Computed values

With ωB97X-D3(BJ), we obtain for the gas-phase reaction Mo(N(CH3)2)4 + Si(NH2)4 → Mo(NHSi(NH2)3)(N(CH3)2)3 + HN(CH3)2 (second reactant: a molecular model of an amino group; surface modeled: silicon nitride) a r(Mo–N) of the reacting bond in the first reactant of 1.93 Å, a BO_Mayer(Mo–N) of the reacting bond in reactant 1 of 0.96, a q_Hirshfeld(Mo) in the first reactant of 0.64 e, a d(H–N) of the reacting bond in the second reactant of 1.01 Å and a Mayer bond order of the second reactant's reacting hydrogen–nitrogen bond of 0.95.
Calculations on Mo(N(CH3)2)4 + SiH2Cl2 → Mo(N(CH3)2)3(SiHCl2) + HN(CH3)2 (silylation, gas phase) with ωB97X-D3(BJ) yield a r(Mo–N) of the reacting bond in the first reactant of 1.93 Å, a BO_Mayer(Mo–N) of the reacting bond in reactant 1 of 0.96, a q_Hirshfeld(Mo) in the first reactant of 0.64 e, a d(H–Si) of the reacting bond in the second reactant of 1.47 Å and a Mayer bond order of the second reactant's reacting hydrogen–silicon bond of 0.94.